With r2SCAN, we obtain for Ni on Al's site in wurtzite AlN in P63mc (charge -2, 1 unpaired electron) an on-site force constant of Ni (softest direction) of 3.1 eV/Å², an on-site force constant of Ni (intermediate direction) of 7.3 eV/Å² and an on-site force constant of Ni (stiffest direction) of 11.3 eV/Å². With r2SCAN, we obtain for a substitutional Ni atom in diamond cubic Si (-1 charge state with 1 unpaired e⁻) (remark: rough, as its electronic state depends on the k-points; sensitive to a small gap between the defect's levels) an on-site force constant of Ni (softest direction) of 9.4 eV/Å², an on-site force constant of Ni (intermediate direction) of 11.0 eV/Å² and an on-site force constant of Ni (stiffest direction) of 15.3 eV/Å².